ordered InAs<sub>0.25</sub>P<sub>0.75</sub> (space group P-43m), point defect Fe<sub>i</sub>, alloy with an ordered atomic arrangement | HSE | shortest Fe–P separation, defect charge +2: 2.44 Å | shortest Fe–P separation, defect charge +1: 2.46 Å